A neutral selenium-on-sulfur antisite (site 2 of 3) in Cd6S5Se in C222, no. 21 (24-atom cell, from the pure elements) was studied in PET-OMat-S (machine-learned potential), where its formation enthalpy equals 0.1 eV.
A neutral In vacancy in BaAuIn2Ge in I4mm (25-atom cell, from the pure elements) was studied in HSE06 (remark: doubtful: it includes the strain energy of another functional's geometry), where its formation enthalpy equals 0.9 eV.
Neutral hydrogen in an interstitial position in indium gallium nitride In6GaN7 in R-3, no. 148 (28-atom cell, from the pure elements) was studied in HSE06 (remark: doubtful: it includes the strain energy of another functional's geometry), where its formation enthalpy equals 1.4 eV.
Within r²SCAN, a neutral missing phosphorus atom (site 3 of 6) in In6AlP6Sb in R3m, no. 160 (42-atom cell, from the pure elements) (remark: doubtful) is found to have a formation enthalpy of 2.4 eV.
A neutral missing antimony atom in barium gallium antimonide Ba5Ga2Sb in Fmmm, no. 69 (32-atom cell, from the pure elements) was studied in r²SCAN, where its formation enthalpy equals 3.7 eV.
Within AM05, a neutral Sn-on-Ge antisite (site 1 of 2) in Sn3Ge2Si3 in Pmm2 (32-atom cell, from the pure elements) (remark: doubtful: it includes the strain energy of another functional's geometry) is found to have a formation enthalpy of 0.1 eV.
Within PBEsol, a neutral missing yttrium atom in magnesium yttrium tin nitride Mg2YSnN in P4/mmm, no. 123 (30-atom cell, from the pure elements) is found to have a formation enthalpy of 4.5 eV.
Within HSE06, a neutral Pt vacancy (next to 4 Nb and 8 Pt) in NbPt5Pd2 in I4/mmm (32-atom cell, from the pure elements) (remark: doubtful: it includes the strain energy of another functional's geometry) is found to have a formation enthalpy of 1.4 eV.
Within r2SCAN+SOC, a neutral Au vacancy (next to 6 Au, 2 Ga and 4 Y) in Y3Au7Ga4 in P-1 (28-atom cell, from the pure elements) (remark: doubtful: it includes the strain energy of another functional's geometry) is found to have a formation enthalpy of 0.9 eV.
A neutral S-on-Sn antisite in PdSnS4 in C2/m (36-atom cell, from the pure elements) was studied in r2SCAN+rVV10, where its formation enthalpy equals 3.2 eV.
A neutral missing iron atom in FeNiZn2 intermetallic in P4mm, no. 99 (32-atom cell, from the pure elements) was studied in MACE-MPA-0 (machine-learned potential), where its formation enthalpy equals 1.1 eV.
A neutral native hafnium interstitial in Hf3ZrMn2 intermetallic in P4/mmm, no. 123 (24-atom cell, from the pure elements) was studied in r²SCAN, where its formation enthalpy equals 5.1 eV.
Neutral hydrogen in an interstitial position in Pb7Se3Te4 in Cm, no. 8 (42-atom cell, from the pure elements) was studied in PBEsol, where its formation enthalpy equals 1.4 eV.
A neutral hafnium-on-tellurium antisite in hafnium telluride HfTe in P-6m2, no. 187 (36-atom cell, Te-rich) was studied in r²SCAN, where its formation enthalpy equals 6.3 eV.
Within PBEsol, neutral oxygen in an interstitial position in Pd9AgBi2 intermetallic in P4/mmm, no. 123 (24-atom cell, from the pure elements) is found to have a formation enthalpy of 1.0 eV.
A neutral missing ruthenium atom (14-fold site) in Ru3GeSi2 in P4/mmm, no. 123 (24-atom cell, from the pure elements) was studied in revTPSS (remark: doubtful: it includes the strain energy of another functional's geometry), where its formation enthalpy equals 2.4 eV.